We ran HISS on extra Si atom at an interstitial site near the SiO2/Si3N4 interface (depth 4.9 Å in amorphous SiO2 measured from interface 2, bonds to 3 O in the +4 charge state and to 1 O and 2 Si in the -2 state) (remark: one site in one model; shallow levels aren't counted; includes a wider rearrangement of the stack; probably a metastable form; the defect moves or rebonds away from this site; its depth differs with its charge) and found that its equilibrium trap charge state with EF at Ev of a-Si3N4 is 4 e.